Calculated properties

- bare Ni(111) substrate, ordered monolayer of the phosphonic acid C11H23O3P (R-PO(OH)2 → RPO3H* + ½ H2, R = undec-10-enyl), 4.81 molecules per nm², 1 per cell: BEEF-vdW on rev-vdW-DF2 geometries (remark: not checked against measurements; uncertain by about 0.2 μB) FM slab spin moment difference, coated minus uncoated 0.2 μB per molecule